Computed values

wurtzite GaN (P63mc), Si on Ga's site next to interstitial N, charge +1, spin 1/2, about Cs symmetry; PBEsol on HSE06 geometries; spin population summed over all Ga atoms: 0.04 electrons; spin population summed over all N atoms: 0.93 electrons; spin population summed over all Si atoms: 0.03 electrons